Computed values

## ordered Hf0.25Zr0.75O2 (space group P1), Mn-on-Hf substitution
r²SCAN with HSE06 band edges results
acceptor level (0/-) above Ev: 2.34 eV
acceptor level (0/-) below Ec: 3.20 eV
double acceptor level (-/2-) above Ev: 3.08 eV
double acceptor level (-/2-) below Ec: 2.46 eV

## Al2 Ca5 Sb6 (space group Pbam), H in an interstitial position
DD-RSH-CAM results
transition level (+/-) above Ev: 0.13 eV
transition level (+/-) below Ec: 0.49 eV

## La3CuSiS7 (space group P63), Cu on La's site
HSE06 results
remark: further charges may be stable
acceptor level (0/-) above Ev: 0.80 eV
acceptor level (0/-) below Ec: 1.87 eV

## ordered AlSb0.75As0.25 (space group P-43m), As vacancy defect
DD-RSH-CAM results
transition level (3+/+) above Ev: 0.15 eV
transition level (3+/+) below Ec: 1.33 eV

## palmierite-type barium phosphate, O self-interstitial
r²SCAN with HSE06 band edges results
double donor level (2+/+) above Ev: 0.40 eV

## La4 O8 Si1 (space group Pnma), Si self-interstitial
r²SCAN with HSE06 band edges results
remark: further charges may be stable
transition level (2+/0) above Ev: 3.91 eV
transition level (2+/0) below Ec: 1.79 eV

## Ba2 Cd2 Cu2 S5 (space group C2/m), Cu vacancy defect
DD-RSH-CAM results
remark: further charges may be stable
acceptor level (0/-) above Ev: 0.84 eV
acceptor level (0/-) below Ec: 1.93 eV

## indium gallium zinc oxide (space group R3m), Pt-on-Zn substitution
HSE06 results
remark: further charges may be stable
triple donor level (3+/2+) above Ev: 0.20 eV
triple donor level (3+/2+) below Ec: 2.82 eV
double donor level (2+/+) above Ev: 1.18 eV
double donor level (2+/+) below Ec: 1.85 eV
donor level (+/0) above Ev: 2.13 eV
donor level (+/0) below Ec: 0.90 eV

## high-temperature barium metasilicate, Al-on-Si substitution
r²SCAN with HSE06 band edges results
donor level (+/0) above Ev: 0.91 eV

## β-gallium oxide (space group C2/m), Hf-on-Ga substitution, Wyck. 4i, x/a = 0.34, y/b = 0, z/c = 0.19
r²SCAN with HSE06 band edges results
remark: further charges may be stable
donor level (+/0) above Ev: 4.15 eV

## YAG (YAG) (space group Ia-3d), W-on-Y substitution
r²SCAN with HSE06 band edges results
acceptor level (0/-) above Ev: 5.96 eV
acceptor level (0/-) below Ec: 0.30 eV

## stannite Cu2CdSnS4 (space group I-42m), interstitial H
HSE06 results
remark: further charges may be stable
transition level (+/-) above Ev: 1.10 eV
transition level (+/-) below Ec: 0.10 eV

## SrMgSi (space group Pnma), interstitial Si
HSE06 results
remark: further charges may be stable
transition level (2+/0) above Ev: 0.13 eV
transition level (2+/0) below Ec: 0.22 eV

## rhombohedral lanthanum aluminate, N-on-O substitution next to an Al vacancy defect
PBE0 results
remark: N_O–v_Al(+5) may not be converged; the host may rearrange around N_O–v_Al(+4)
transition level (5+/4+) above Ev: 0.96 eV

## α-calcium metasilicate (space group C2/c), O vacancy defect, 8f site at (0.15, 0.15, 0.19)
DD-RSH-CAM results
remark: further charges may be stable
double donor level (2+/+) above Ev: 4.45 eV
double donor level (2+/+) below Ec: 4.49 eV

## Ga4 O8 Si1 (space group C2/m), O self-interstitial
HSE06 results
double donor level (2+/+) above Ev: 0.63 eV
double donor level (2+/+) below Ec: 3.96 eV